Q: What does DD-RSH-CAM give for Al-site Co (Co_{Al}) in B3 AlP (remark: this charge state isn't settled)?
A: The d_min(Co–P), q = +1 is 2.40 Å, the Co displacement from the ideal lattice site, charge state +1 is 0.01 Å, the d_min(Co–P), q = 0 is 2.39 Å, the Co displacement from the ideal lattice site, charge state 0 is 0.01 Å, the d_min(Co–P), q = -1 is 2.40 Å and the Co displacement from the ideal lattice site, charge state -1 is 0.00 Å.